Calculated properties

[DD-r²SCAN] IGZO (InGaZnO4) (P2/m), vacancy-Sn pair (V_In–Sn_Ga), with an ordered cation distribution, In sublattice site surrounded by 6 O at 2.19 Å on average, net spin moment 2 μB when the charge is +2 and 1 μB when it is +1 (remark: the same atoms are lower as another defect; such barriers missed their lab check, and real ones can be far lower): nonradiative electron capture barrier in the Marcus approximation, charge state +2 before capture = 0.50 eV, Marcus barrier for hole capture in charge state +1 = 0.00 eV
[r2SCAN] m-hafnium dioxide, vacancy-Ti pair (V_O–Ti_Hf), O site type: 3 × Hf at mean 2.08 Å, spin polarization 0 μB at q = +2 and 1 μB at q = +1 (remark: such barriers missed their lab check, and real ones can be far lower): nonradiative electron capture barrier in the Marcus approximation, charge state +2 before capture = 0.35 eV
[HISS] 4H-silicon carbide (P63mc), vacancy-Ge pair (V_C–Ge_Si), hk pair with h on the Si sublattice and k on the C sublattice, net magnetic moment 1 μB when the charge is +1 and 0 μB when it is 0 (remark: a lower electronic state was found; such barriers missed their lab check, and real ones can be far lower): nonradiative electron capture barrier in the Marcus approximation, charge state +1 before capture = 0.26 eV, classical hole capture barrier at charge 0 from the configuration coordinate diagram = 0.75 eV, Marcus barrier for hole capture in charge state 0 = 0.60 eV
[DD-r²SCAN] HZO (HfZrO4) (Pc), H-C pair (H_i–C_O), O site, 1 Hf + 2 Zr neighbours at a mean 2.11 Å, net moment 0 μB at charge +1 and 1 μB at charge 0 (remark: a lower electronic state was found; one charge is never the lowest (negative U); one vibration describes it poorly; other motions may carry the capture; the host also self-traps holes; from an extrapolated curve; such barriers missed their lab check, and real ones can be far lower): Marcus barrier for hole capture in charge state 0 = 0.03 eV
[DD-r²SCAN] 2H-aluminum nitride, vacancy-Sc pair (V_Al–Sc_Al), total magnetization (μB): 2 for q = -1, 1 for q = -2 (remark: such barriers missed their lab check, and real ones can be far lower): nonradiative electron capture barrier in the Marcus approximation, charge state -1 before capture = 2.43 eV, Marcus barrier for hole capture in charge state -2 = 1.35 eV
[HISS] wurtzite gallium(III) nitride, Ta in an interstitial position (Ta_i), total spin moment of 1 μB in the +4 charge state and 0 μB in the +3 charge state, with a metastable structure in the +4 charge state (remark: the same atoms are lower as another defect; an unsure charge correction; such barriers missed their lab check, and real ones can be far lower): nonradiative electron capture barrier in the Marcus approximation, charge state +4 before capture = 1.46 eV, classical hole capture barrier at charge +3 from the configuration coordinate diagram = 0.03 eV, Marcus barrier for hole capture in charge state +3 = 0.02 eV
[HSE06] β-gallia, vacancy-Hf pair (V_Ga–Hf_Ga), at Ga sites with 4 O neighbors (average 1.84 Å) and 4 O neighbors (average 1.84 Å), spin moment 2 μB in the +2 charge state and 1 μB in the +1 charge state (remark: one charge is never the lowest (negative U); the pair isn't bound at some charges; the carrier changes its orbital on the way; one vibration describes it poorly; such barriers missed their lab check, and real ones can be far lower): nonradiative electron capture barrier in the Marcus approximation, charge state +2 before capture = 0.12 eV
[DD-r²SCAN] bixbyite indium sesquioxide, vacancy-Zn pair (V_In–Zn_In), at In sites with 6 O neighbors (average 2.18 Å) and 6 O neighbors (average 2.19 Å), spin moment 4 μB in the +2 charge state and 3 μB in the +1 charge state (remark: the same atoms are lower as another defect; the spin is unsure; such barriers missed their lab check, and real ones can be far lower): nonradiative electron capture barrier in the Marcus approximation, charge state +2 before capture = 0.46 eV
[HSE06] baddeleyite (zirconium oxide), Sr-for-Zr substitution (Sr_Zr), total magnetization (μB): 1 for q = +1, 0 for q = 0 (remark: the same atoms are lower as another defect; from an extrapolated curve; such barriers missed their lab check, and real ones can be far lower): nonradiative electron capture barrier in the Marcus approximation, charge state +1 before capture = 1.77 eV
[r2SCAN] diamond cubic silicon (Fd-3m), Li-Pt pair (Li_i–Pt_Si), total magnetization (μB): 0 for q = +1, 1 for q = 0 (remark: the spin is unsure; such barriers missed their lab check, and real ones can be far lower): nonradiative electron capture barrier in the Marcus approximation, charge state +1 before capture = 0.45 eV, Marcus barrier for hole capture in charge state 0 = 0.20 eV